Calculated properties

PBEsol on r2SCAN geometries run on molybdenum hemicarbide in Pbcn, orthorhombic, vanadium atom occupying a molybdenum lattice site, chemical-potential range limited by precipitation of the pure elements or by vacancies forming spontaneously, without other compounds as competing phases (remark: not checked against measurements) finished: V impurity formation energy in the Mo-rich limit, referenced to bulk V = -0.64 eV, V impurity formation energy in the C-rich limit, referenced to bulk V = -0.94 eV
ωB97M-V/C-PCM//B3LYP-D4 run on the aqueous cleavage of the Ti-N bond of Ti(OH)3-NHTi(OH)3 (a cluster model of the oxidised surface of a nitride of Ti) by HBr, 3 further explicit waters, etchant at 1 mol/L, its parts already together, a path on which the metal first binds the new group (remark: this method missed its lab check; the change with temperature is unreliable; rough, as its top isn't a saddle; the metal has fewer neighbors than in many solids, so may react far more easily than its film; the metal may hold too few waters; ωB97M-V's barriers on metals are below measured ones; forms with a further bridge, which can be much lower, were left out) finished: log10 of the Eyring rate constant per bond (s⁻¹) at 80 °C and 1 M preassociated etchant = 8.3
LAK on r2SCAN geometries run on Ga2O3 in the amorphous phase, Ga atom (with a share of the trapped electrons; neighbours O at 1.89, 1.91 and 2.00 Å; nearest metal Ga at 2.46 Å; 2.48 Å from the defect) at interstitial H (charge -1; as a hydroxyl; nearest metals Ga at 2.5 Å, Ga at 2.6 Å, Ga at 3.1 Å, Ga at 3.1 Å and Ga at 3.2 Å) (remark: such values missed their lab check; a learned potential made the glass; metals trap two of the electrons; includes a lasting rearrangement of the glass) finished: ⁷¹Ga C_Q = 31.6 MHz, quadrupolar asymmetry = 0.54
ωB97M-V//ωB97X-D3(BJ) run on gaseous YCp(SH), name: (cyclopentadienyl)(sulfanyl)yttrium (remark: not checked against measurements) finished: adiabatic EA = 0.86 eV